Computed values

When In on Hf's site next to La on Hf's site in monoclinic HfO2 (P21/c) (charge -1, spin 1/2, about C1 symmetry, nucleus: Hf with 7 O at 2.01 to 2.34 Å, 2.17 Å from the atom with the most spin) is calculated with DD-PBE0 on HSE06 geometries (remark: this charge is never the stable one; the isotropic part lacks core polarization), the A_iso(¹⁷⁷Hf) is -24.5 MHz and the axial part (A∥ − A_iso)/2 of the ¹⁷⁷Hf hyperfine tensor is -0.80 MHz.
When an O atom (bonded to 3 Al at 1.79 to 1.99 Å; 2.6 Å from the defect's centre; 1.6 Å into the amorphous Al2O3 from the interface at the N face (000-1) of GaN) at interstitial H (charge -1; 3.2 Å into the amorphous Al2O3 from the interface at the N face (000-1) of GaN) in a stack of Al2O3 on (0001)-oriented GaN is calculated with r2SCAN ΔSCF on HSE06 geometries (remark: atoms' shifts narrowly missed their lab check; one small model of the interface; the glass has partly ordered; includes a wider rearrangement of the stack), the O 1s BE shift (reference: mean peak position inside the amorphous Al2O3, defect absent) is -0.89 eV.
We ran r2SCAN+rVV10 on rev-vdW-DF2 geometries on an ordered monolayer of the amine C4H11N (R-NH2 → RNH2*, R = butyl) on unpassivated (110) face of rutile-structured GeO2 (remark: this kind of calculation missed its lab check; sensitive to the slab's thickness; at one density or more, not every molecule is bonded to the surface) and found that its packing density with the lowest energy per molecule among 2.8, 3.74 and 4.2 is 2.80 molecules/nm².
When the transition state of the gas-phase oxidative addition RuH2(PF3)3 + Si2H6 → RuH2(SiH3)2(PF3)3 (singlet path) is calculated with ωB97X-D3(BJ), the absolute frequency of the imaginary mode is 397 cm-1 and the sum of Hirshfeld charges on the atoms of the first reactant is 0.03 e.
We ran PBE0-D4//rev-vdW-DF2 on the sublimation 1/3 Ag3(C5HF6N2)3(s) → AgC5F6HN2(g) (C5HF6N2 has SMILES FC(F)(F)c1cc(C(F)(F)F)[n-]n1) (molecular crystal in P-1 with Z = 2 in the primitive cell, ordered approximant of a disordered structure) (remark: the same calculation in rev-vdW-DF2 missed its lab check on differences between like compounds) and found that its static energy of sublimation ΔE_sub, phonons and molecular vibrations excluded is 245.3 kJ mol⁻¹ and its Δ_subH at 298 K is 237.6 kJ mol⁻¹.
We ran r²SCAN on an extra Ir atom in amorphous SiBCN with 8% H (charge +1, mean over cells' lowest sites) (remark: the glass is a bond-switching model; the guest binds to a flaw of the glass in some cells; an electronic state is unsure) and found that its Bader charge of Ir is -0.63 e and its total magnetisation is 0.0 Bohr magnetons.
We ran rev-vdW-DF2 on a layer of atomic H on the N-terminated ε-TaN(10-11) surface (θ_H = 9.5 atoms/nm²) (remark: this method missed its lab check on pure metals) and found that its Ē_ads per H atom (½ H2(g) reference, negative = exothermic) is -0.70 eV.
When the antipolar Pbca phase of ZrO2 with Sc and V substituted on 9.38% and 9.38% of the cation sites, respectively (zero pressure, one Zr26Sc3V3O64 SQS) is calculated with r2SCAN+rVV10, the average Bader charge of Sc is 2.13 e, the average Bader charge of Zr is 2.68 e, the average Bader charge of V is 2.34 e and the average Bader charge of O is -1.30 e.
When an O atom (bonded to 3 Ga; 2.40 Å from the defect) at an O vacancy with one H 2.3 Å away (charge -1; as H on metal; the missing O was bonded to 2 In and 2 Ga; the metals nearest to the vacant site are In at 1.8 Å, Ga at 2.2 Å, In at 2.4 Å, Ga at 2.4 Å and In at 2.8 Å) in a-InGaZnO (In:Ga:Zn = 3:2:1) is calculated with HSE06 on r2SCAN geometries (remark: such values missed their lab check; a learned potential made the glass; metals trap two of the electrons, and in HSE06 such forms are almost never as stable as charge +1), the ¹⁷O quadrupole coupling constant (C_Q) is 5.64 MHz.
When a C atom (in C6H18HfN3; bonded to 3 H and N; one of 6 alike) of the adsorbed product of the step Hf(NMe2)4 → Hf(NMe2)3* + NMe2* on pristine InAs(110) (coverage 0.64 × 10¹⁴ cm⁻²) is calculated with r2SCAN+rVV10 (remark: the product may have lower forms), the shortest C–H bond length is 1.09 Å, the longest C–H bond length is 1.10 Å, the C-N bond distance is 1.45 Å and the perpendicular height above the outermost heavy atom of the adsorbate-free substrate is 3.0 Å.
We ran TASK on interstitial O near the interface of amorphous Al2O3 on amorphous In3GaZn2O8 (2.8 Å into the amorphous In3GaZn2O8 from interface 1, bonded to 1 In + 1 O + 1 Zn at charge +2, bonded to 1 Al + 2 In + 1 Zn at charge -2) (remark: one site in one model; not converged with the cell's size; its depth differs with its charge; the same calculation in HSE06 missed its lab check) and found that its disproportionation energy U_eff for 2 D^q → D^(q+1) + D^(q−1), q = 0 is 0.71 eV and its disproportionation energy U_eff for 2 D^q → D^(q+1) + D^(q−1), q = -1 is -1.29 eV.
We ran harmonic transition-state theory on RPBE//rev-vdW-DF2 on AlCl2* → AlCl* + Cl* on Al/Cu-terminated η2-CuAl(001) (axes b < c < a) and found that its 200 °C forward rate constant, log10(k/s⁻¹) is 11.0, its 300 °C forward rate constant, log10(k/s⁻¹) is 11.4, its 400 °C forward rate constant, log10(k/s⁻¹) is 11.7 and its log10 of the backward rate constant in site⁻¹ s⁻¹ at 300 °C and unit coverages is 10.2.